Computed values

crystal	space group	theory	result
Hf-Au-Sn compound Hf6AuSn	No. 200	DFT (r2SCAN)	bulk elastic modulus 125 GPa
Sr3Ga2As4	C2/c	r2SCAN+rVV10	hole effective mass at 10° from the c* axis 0.17 m0; mh* (10° from a) 0.68 m0; hole eff. mass (b direction) 0.71 m0
C14H10N2O5Zn	P2/c	r2SCAN+rVV10	hole density-of-states effective mass 18 m0; effective density of states in the valence band at 300 K 2e+21 cm^-3; energy separation ΔE to the next valence band 0.00 eV
Li1 O5 Si1 Ta1	No. 14	DFT (r2SCAN)	E_f -2.99 eV/atom
calcium copper phosphide (CaCuP2)	No. 42	DFT (r2SCAN)	electric field gradient Vzz at Ca -0.25 ×10²¹ V/m²; asymmetry parameter of the electric field gradient at Ca 0.80; absolute value of eQV_zz/h at the calcium nucleus 0.243 MHz; highest nuclear quadrupole resonance frequency of calcium 0.048 MHz; electric field gradient Vzz at Cu 1.72 ×10²¹ V/m²; asymmetry parameter of the electric field gradient at Cu 0.31
bismuth gallium aluminum oxide (BiGaAl2O6)	No. 15	DFT (r2SCAN)	ρ_calc 5.66 g/cm³
Y-Cd compound YCd3	No. 225	DFT (r2SCAN)	imaginary part of the dielectric constant due to interband transitions at 3 eV 16; imaginary part of the dielectric constant due to interband transitions at 5 eV 5.4
Ir-Cu-Al compound IrCu3Al6	No. 156	DFT (r2SCAN)	shortest Cu–Al bond length 2.43 Å; shortest Ir–Al bond length 2.45 Å
strontium neptunium selenide (Sr2NpSe4)	No. 55	r2SCAN+rVV10	E above hull 20 meV per atom; atomization energy per atom 4.85 eV/atom; ρ_calc 5.79 g/cm³; formation energy per atom including spin-orbit coupling -2.043 eV/atom
La2MgN	Imma	r2SCAN+rVV10	total magnetic moment per atom 0.05 μ_B/atom
hafnium iron germanide (Hf2FeGe)	No. 11	DFT (r2SCAN)	worst-axis ρ0λ 45.9 ×10⁻¹⁶ Ω m²
lead diselenide	No. 205	r2SCAN+rVV10	pressure derivative of the band gap -62.2 meV/GPa; calculated volume deformation potential of the band gap aV 2.70 eV; calculated direct-gap volume deformation potential aV 1.91 eV; bulk modulus −V(∂P/∂V) 43.4 GPa
SrCuIn3	I4mm	DFT (r2SCAN)	E_f -0.39 eV/atom
potassium silver manganese chloride (KAg2MnCl6)	No. 1	r2SCAN+U+rVV10	electric field gradient Vzz at K 1.08 ×10²¹ V/m²; asymmetry parameter of the electric field gradient at K 0.09; absolute value of eQV_zz/h at the potassium nucleus 1.57 MHz; highest nuclear quadrupole resonance frequency of potassium 0.787 MHz; electric field gradient Vzz at Mn 0.48 ×10²¹ V/m²; asymmetry parameter of the electric field gradient at Mn 0.46
Mn-Co-Ga compound MnCoGa2	No. 123	DFT (r2SCAN)	L* 78; a* (CIELAB colour) -2; b* value 4; C*ab 5
LaAu2In4	Pnma	DFT (r2SCAN)	In 5s orbital occupancy per atom 1.2; In 5s-band center vs. EF (occupied states) -5.70 eV; In 5p orbital occupancy per atom 2.1; In 5p-band center vs. EF (occupied states) -3.29 eV
Fe4Pd5Pt	P4/mmm	DFT (r2SCAN)	density of states at the Fermi level 0.67 per eV per atom
platinum cadmium germanide (Pt2CdGe)	No. 59	DFT (r2SCAN)	DOS at EF with SOC 0.29 per eV per atom
V-Ni-Ir compound VNi4Ir	No. 12	DFT (r2SCAN)	average Bader charge of V 1.19 e; average Bader charge of Ni -0.11 e; average Bader charge of Ir -0.75 e
Na2FeO4	Cmcm	r2SCAN+U shifted to the HSE06 gap	direct optical absorption onset E_onset at 1 μm⁻¹ 3.38 eV; calculated absorption threshold measured from the band-gap energy 0.22 eV; direct optical absorption onset E_onset at 10 μm⁻¹ 3.43 eV; direct contribution to the absorption coefficient at 589 nm 0.00 per μm; ideal solar cell efficiency for a 0.5 μm thick absorber with direct absorption only 1.7 %
yttrium gallium telluride (Y2GaTe)	No. 63	r2SCAN+rVV10	density of states at the Fermi level 0.59 per eV per atom
Ag3(AsF6)Cl2	C2/m	DFT (r2SCAN)	shortest As–F bond length 1.74 Å; shortest Ag–Cl bond length 2.47 Å
palladium bismuth phosphide (Pd4BiP)	No. 11	DFT (r2SCAN)	E_f -0.35 eV/atom
ordered Ba0.375Ca0.625	No. 65	DFT (r2SCAN)	ρ_calc 2.48 g/cm³
cesium strontium indium bromide (CsSrInBr6)	No. 149	r2SCAN+rVV10	absolute value of eQV_zz/h at the strontium nucleus 17.2 MHz; highest nuclear quadrupole resonance frequency of strontium 2.87 MHz; electric field gradient Vzz at In -0.87 ×10²¹ V/m²; asymmetry parameter of the electric field gradient at In 0.00; absolute value of eQV_zz/h at the indium nucleus 16.2 MHz; highest nuclear quadrupole resonance frequency of indium 2.70 MHz
CuNi5Br12	C2/m	r2SCAN+U+rVV10	E above hull 11 meV per atom; ρ_calc 5.12 g/cm³
MgIn3Bi	P-1	r2SCAN+rVV10	In 5s PDOS at EF (states/eV/In atom) 0.12; In 5p PDOS at EF (states/eV/In atom) 0.31; Bi 6s PDOS at EF (states/eV/Bi atom) 0.041; Bi 6p PDOS at EF (states/eV/Bi atom) 0.44
Ba3CaPu2O9	P-3m1	DFT (r2SCAN)	E_f -3.18 eV/atom
Fe-W-Ga compound Fe2WGa	No. 225	DFT (r2SCAN)	reflectivity at 450 nm 52 %; reflectivity at 550 nm 52 %; reflectivity at 633 nm 53 %; reflectivity at 650 nm 53 %
lanthanum chromium oxide (La6CrO12)	No. 148	r2SCAN + SOC	r²SCAN energy gap with spin-orbit interaction 1.14 eV
half-Heusler TaCoSn	No. 216	DFT (r2SCAN)	Sn 5p orbital occupancy per atom 3.1; occupied Sn 5p band center relative to the valence band maximum -2.76 eV
Sr-Mg-Ga compound SrMg4Ga	No. 63	DFT (r2SCAN)	Sr 4d PDOS at EF (states/eV/Sr atom) 1.00; Ga 4s PDOS at EF (states/eV/Ga atom) 0.028; Ga 4p PDOS at EF (states/eV/Ga atom) 0.69